First-principles data

| Formula | Symmetry | Method | Result |
|---|---|---|---|
| MgZn5S2Se2Te2 | C2 | HSE06 hybrid DFT | highest zone-centre vibration of the computed cell 323.2 cm⁻¹; energy of mixing from Mg3SSeTe and Zn3SSeTe in the Imm2 structure -8.496 meV/atom |
| Mg2Hg4Se3S3 | P1 | HSE06 hybrid DFT | highest zone-centre vibration of the computed cell 336.0 cm⁻¹; energy of mixing from MgHg2S3 and MgHg2Se3 in the Imm2 structure -3.010 meV/atom |
| Ca6Se3S2 | C2/m | DFT-LDA | highest zone-centre vibration of the computed cell 266.5 cm⁻¹ |
| CsKLi2Te2 | P4mm | r2SCAN meta-GGA | highest zone-centre vibration of the computed cell 332.0 cm⁻¹ |